YbAgAl2 (02-21) surface [#166]
functional: DFT-r2SCAN
remark: on (02−21), nearest to Al
adsorption energy ΔE_ads of CH4 dissociated into neighboring fragments, calculated with r2SCAN: -0.52 eV

Cr3S4-type FeTi2S4 [C2/m], (001) surface
functional: DFT-r2SCAN
remark: on (001), next to S and Ti
activation barrier Ea for dissociative adsorption of H2(g) calculated with the r2SCAN functional: 1.418 eV
adsorption energy ΔE_ads of H2 dissociated into neighboring fragments, calculated with r2SCAN: 1.12 eV
ETS(H2 dissociation, r²SCAN): 1.42 eV

LaRhCu [#74]
functional: DFT-r2SCAN
bulk modulus B: 110 GPa

Ta11Ru4 [P42/mnm]
functional: DFT-PBEsol
calculated E_gap: 0.00 eV